Calculated properties

crystal & symmetry & system & measured & method & remark & conduction band minimum below the vacuum level [eV] \\
\hline
MgSiO₃ & - & thin film exposing the (100) face, ≈12-Å-thick layer, indices in the ordered crystal's lattice basis & - & PBE & - & 3.10 \\
(11-20)-oriented ScZnAlO₄ surface & R3m & 6.4 Å thin film & - & r2SCAN & - & 2.61 \\
(1 1 0)-oriented ordered Sc₀.₅Al₀.₅N surface & P4/mmm & 12.9 Å thin film & - & r2SCAN & - & 2.13 \\
(1 1 0)-oriented ordered Sn₀.₂₅Si₀.₂₅Ge₀.₅ surface & I-42d & hydrogen-terminated film, 8.4 Å thick & - & PBE & - & 3.57 \\
Hg2SSe & P3m1 & (11-20) surface, 6.4 Å film & - & PBE & - & 4.35 \\
zuktamrurite (FeP₂) & - & (0 1 0) surface, 16.8 Å thin film & - & LAK & doubtful & 5.10 \\
InSb3Se3Te3 & Pm & sheet, 2 layers & - & r2SCAN+rVV10 & doubtful & 5.04 \\
ordered W₀.₅Mo₀.₅SSe & Pm & nanosheet, 1 ML & - & PBE+D3(BJ) & - & 3.77 \\
BiSbSe₂Te & C2/m & nanosheet, layer count 2 & - & PBE+D3(BJ) & - & 4.75 \\
(11-20)-oriented GaAlNAs surface & R3m & 7.1 Å thin film & - & PBE+D3 & - & 4.50 \\
Cu2AsBr & P3m1 & (11-20) surface, 7.1 Å film & - & PBEsol & - & 4.23 \\
TaNO & C2/m & (001) surface, 19.2 Å film & - & PBEsol & - & 4.45 \\
(11-20)-oriented KTiS₂ surface & R-3m & 5.5 Å thin film & - & PBE & - & 3.07 \\
(0001)-oriented GaP surface & R-3m & 6.4 Å thin film & GaP (cubic, F-43m): electron affinity = 4 eV & LDA & - & 3.42 \\
(11-20)-oriented LiScTe₂ surface & R3m & 4.6 Å thin film & - & PBEsol & - & 3.96 \\
(0001)-oriented A-type La₂O₃ surface & - & 6.0 Å thin film & La2O3 (P-3m1): electron affinity = 1.9 eV & r2SCAN & - & 1.33 \\